BEEF-vdW predicts that tetragonal Ag2CuCoBa4N2 (space group I4/mmm, #139) has an atomic volume of 25.3 Å^3/atom.